DFT results

Crystal  Space group  Case  Method  Remark  Result  experiment
ScW₂N₄  P3̄m1, #164  -  r2SCAN meta-GGA  -  ΔEf -0.75 eV atom⁻¹  -
RbBiTe2  R-3m  -  HSE06 with spin-orbit coupling  -  ΔEg (smallest vertical gap minus band gap, HSE06 with SOC) 0.11 eV; spin–orbit lowering of the HSE06 gap Eg 0.77 eV  -
Li₅Rh₃In₈  Pm3̄m, #221  -  r2SCAN meta-GGA  -  volume 17.3 A^3/atom  -
Ca₁₆Si₃Sb₂Te₇  Pm, #6  -  HSE06 hybrid DFT  -  calculated direct gap Eg^dir 0.97 eV; calculated band gap with SOC 0.97 eV  -
(111)-oriented MnGa₃ surface  P4₂/mnm, #136  -  r2SCAN meta-GGA  -  vacuum work function 4.18 eV  -
Ga3Al2O6(AsO4)  R-3  -  r2SCAN+rVV10  or more  largest principal effective mass of holes 50 mₑ  -
(010)-oriented Nb₂GeN surface  Cmcm, #63  -  r2SCAN meta-GGA  -  vacuum work function 4.81 eV  -
CuHf₃V₈O₂₄  P1̄, #2  -  HSE06 hybrid DFT  the magnetic order is undecided  highest magnetic moment on any atom 0.73 μ_B; volume magnetization μ0M 0.12 T; energy gain of the FM state over the most stable alternative spin configuration -14 meV per magnetic atom  -
ZnSiN₂  P3m1, #156  -  r2SCAN meta-GGA  -  energy gain upon hole self-trapping 0.11 eV; hole polaron level above the VBM 0.67 eV  -
Mn₃Si  P4₂/n, #86  -  r2SCAN meta-GGA  -  ρ_calc 5.79 g/cm3; cohesive energy 3.79 eV atom⁻¹; Fermi-level density of states 0.513 per eV per atom  Mn3Si (Fm-3m): density = 6.72 g/cm³
ordered In₀.₅Ga₀.₅P  P4̄2c, #112  no spin  r2SCAN meta-GGA  -  ΔEf -0.42 eV atom⁻¹  -
La₂MgTiO₆  P2₁/c, #14  -  r2SCAN meta-GGA  -  net magnetization 0.00 μB per atom  -
Ba₂ErNbO₆  I4/m, #87  Hᵢ defect  the study of a defect (r2SCAN, against HSE06's band edges)  -  formation energy of the defect with the Fermi level at mid-gap, under growth conditions that favour it 0.71 eV  -
Pb15RhS32  P1  (011) surface  r2SCAN meta-GGA  -  E_surf 0.30 J/m2  -
Sb₂O₃  P2₁/c, #14  no spin  r2SCAN+rVV10  -  ΔEf -1.42 eV atom⁻¹  Sb4O6 (cubic, Fd-3m): formation enthalpy = -1440 kJ/mol (single crystal, 298 K)
Pb₃CdBr₈  P6₃mc, #186  Tl_Pb defect  the study of a defect (r2SCAN, along one configuration coordinate)  -  total Huang-Rhys (HR) factor of the defect centre 64.3; room-temperature spectral width of the acceptor emission 0.53 eV  -
Mg8Zn8Sn7Ge9AsN31  P1  -  HSEsol  -  calculated band gap with SOC 2.13 eV; ρ_calc 5.65 g/cm3  -
CsGaS₂-mC16  -  -  QSGW  -  calculated Eg 5.93 eV  -
TiV₂C₂  Immm, #71  neutral Va_C defect  r2SCAN meta-GGA  -  change in total cell magnetization due to one vacancy 0.00 μ_B  -
(110)-oriented NbMnCo₂ surface  Fm3̄m, #225  -  r2SCAN meta-GGA  -  vacuum work function 4.59 eV  -
AgUVO₆  P2₁/c, #14  -  r2SCAN+rVV10  -  ΔEf -2.49 eV atom⁻¹  -
CaLu₂HfSe₆  C2/m, #12  neutral v_Se defect, Se-rich  r2SCAN meta-GGA  -  formation energy E_f 4.65 eV  -
Ru₂Nb₃O₁₀  Pna2₁, #33  neutral v_O defect  r2SCAN meta-GGA  -  change in total cell magnetization due to one vacancy 0.00 μ_B  -
NbS  I41md  -  r2SCAN meta-GGA  -  B0 189 GPa  -